compound  symmetry  case  functional  remark  result
TiHf<sub>2</sub>N<sub>2</sub>O  I4/mmm  -  SevenNet-l3i5 (machine-learned potential)  -  wavenumber of the lowest-lying optical phonon at the Brillouin zone centre (negative if imaginary) 97.86 1/cm
GaInS<sub>2</sub>  P4/mmm  -  DFT-PBE  -  wavenumber of the lowest-lying optical phonon at the Brillouin zone centre (negative if imaginary) 54.21 1/cm
Ti  P6/mmm  -  DFT-PBE  -  wavenumber of the lowest-lying optical phonon at the Brillouin zone centre (negative if imaginary) 135.8 1/cm
lonsdaleite (C)  -  -  rev-vdW-DF2  -  wavenumber of the lowest-lying optical phonon at the Brillouin zone centre (negative if imaginary) 523.4 1/cm
Ga<sub>3</sub>Li  Pm-3m  keeping the LiAl<sub>3</sub> lattice  DFT-r2SCAN  -  wavenumber of the lowest-lying optical phonon at the Brillouin zone centre (negative if imaginary) 93.86 1/cm
Cr<sub>2</sub>ZnO<sub>4</sub>  I4<sub>1</sub>/amd  -  DFT-PBEsol  -  wavenumber of the lowest-lying optical phonon at the Brillouin zone centre (negative if imaginary) 130.9 1/cm
KBaTiNbO6  F-43m  -  DFT-PBEsol  -  wavenumber of the lowest-lying optical phonon at the Brillouin zone centre (negative if imaginary) -170.2 1/cm
MnCrTe<sub>2</sub>  Pmma  starting from the Pmma phase  DFT-PBEsol  -  wavenumber of the lowest-lying optical phonon at the Brillouin zone centre (negative if imaginary) 66.78 1/cm
GaIn<sub>2</sub>PAs<sub>2</sub>  Cm  biaxial ε<sub>∥</sub> = -1%, (001) plane  SevenNet-l3i5 (machine-learned potential)  -  wavenumber of the lowest-lying optical phonon at the Brillouin zone centre (negative if imaginary) 68.35 1/cm
Hf<sub>3</sub>Si<sub>3</sub>N<sub>8</sub>  R3  -  DFT-PBEsol  -  wavenumber of the lowest-lying optical phonon at the Brillouin zone centre (negative if imaginary) 83.29 1/cm; direction-averaged optical dielectric constant 6.666; long-wavelength refractive index n<sub>∞</sub> averaged over polarisation directions 2.582; birefringence Δn (n<sub>e</sub> − n<sub>o</sub>) -0.066
NbNaS<sub>2</sub>  P6<sub>3</sub>/mmc  biaxial ε<sub>∥</sub> = +3%, (10-10) plane  DFT-r2SCAN  -  wavenumber of the lowest-lying optical phonon at the Brillouin zone centre (negative if imaginary) 46.81 1/cm
Mo<sub>3</sub>TaS<sub>8</sub>  Pmm2  -  GFN1-xTB (tight binding)  doubtful: it relaxed to a cell whose proportions differ from the given one's by over 8%  wavenumber of the lowest-lying optical phonon at the Brillouin zone centre (negative if imaginary) 20.19 1/cm
HgZnSSe  P3m1  -  Stillinger-Weber (force field)  -  wavenumber of the lowest-lying optical phonon at the Brillouin zone centre (negative if imaginary) 39.05 1/cm
SnWO<sub>4</sub>  Cmmm  -  PET-OMAD-S (machine-learned potential)  -  wavenumber of the lowest-lying optical phonon at the Brillouin zone centre (negative if imaginary) 133.6 1/cm
NbTaO<sub>5</sub>  Pm  biaxial ε<sub>∥</sub> = -1.2%, (001) plane  DFT-PBEsol  -  wavenumber of the lowest-lying optical phonon at the Brillouin zone centre (negative if imaginary) -36.35 1/cm
GeSi<sub>3</sub>O<sub>8</sub>  C2/m  -  DFT-r2SCAN  -  wavenumber of the lowest-lying optical phonon at the Brillouin zone centre (negative if imaginary) 215.4 1/cm; direction-averaged optical dielectric constant 3.427; long-wavelength refractive index n<sub>∞</sub> averaged over polarisation directions 1.851
wurtzite GaP  P63mc  -  DFT (LDA)  -  wavenumber of the lowest-lying optical phonon at the Brillouin zone centre (negative if imaginary) 74.04 1/cm
Ga<sub>2</sub>PAs  P3m1  keeping the In<sub>2</sub>PAs lattice  DFT-PBE  -  wavenumber of the lowest-lying optical phonon at the Brillouin zone centre (negative if imaginary) 53.19 1/cm
MoWS<sub>2</sub>Se<sub>2</sub>  -  2D sheet, +1.5% in-plane biaxial strain  GFN1-xTB (tight binding)  -  wavenumber of the lowest-lying optical phonon at the Brillouin zone centre (negative if imaginary) 95.30 1/cm
WMoS4  P-6m2  +1% biaxial strain in the (0001) plane  PBE+D3(BJ)  -  wavenumber of the lowest-lying optical phonon at the Brillouin zone centre (negative if imaginary) 32.25 1/cm
AlRhRu  I4mm  -  PET-OMat-S (machine-learned potential)  -  wavenumber of the lowest-lying optical phonon at the Brillouin zone centre (negative if imaginary) 124.6 1/cm
NbTa<sub>2</sub>CN<sub>2</sub>  P3m1  -  PET-OMAD-S (machine-learned potential)  -  wavenumber of the lowest-lying optical phonon at the Brillouin zone centre (negative if imaginary) 108.2 1/cm
GaScN<sub>2</sub>  P3m1  keeping the InGaN<sub>2</sub> lattice  SevenNet-0 (machine-learned potential)  -  wavenumber of the lowest-lying optical phonon at the Brillouin zone centre (negative if imaginary) 132.1 1/cm
hcp Re  P63/mmc  -  MACE-MPA-0 (machine-learned potential)  -  wavenumber of the lowest-lying optical phonon at the Brillouin zone centre (negative if imaginary) 72.96 1/cm